According to hybrid DFT (HSE06), Cd_Ga–C_Ga in wurtzite GaN (remark: shallow levels aren't counted) has an upper limit of the stable charge-state range of 1 e and a lowest stable charge state of 0 e.
At the hybrid DFT (HSE06) level, F on O's site next to N on O's site in monoclinic HfO2 (space group P21/c) (remark: F_O–N_O(+6) may not be converged; shallow levels aren't counted) shows an upper limit of the stable charge-state range of 6 e.
At the hybrid DFT (HSE06) level, Al on Ga's site next to Be on Ga's site in β-Ga2O3 (space group C2/m) (remark: shallow levels aren't counted) shows an upper limit of the stable charge-state range of 1 e and a lowest stable charge state of -1 e.
At the hybrid DFT (HSE06) level, the point defect O_i in α-quartz SiO2 (remark: shallow levels aren't counted) shows an upper limit of the stable charge-state range of 1 e and a lowest stable charge state of -2 e.
According to hybrid DFT (HSE06), C vacancy in 3C-SiC (space group F-43m) (remark: shallow levels aren't counted) has an upper limit of the stable charge-state range of 2 e and a lowest stable charge state of 0 e.
At the hybrid DFT (HSE06) level, H_i–La_Zr in monoclinic ZrO2 (space group #14) (remark: the host may rearrange around La_Zr–H_i(+2); shallow levels aren't counted) shows an upper limit of the stable charge-state range of 2 e.
At the hybrid DFT (HSE06) level, Al on Si's site next to interstitial O in diamond cubic Si (space group Fd-3m) (remark: shallow levels aren't counted) shows an upper limit of the stable charge-state range of 1 e and a lowest stable charge state of -1 e.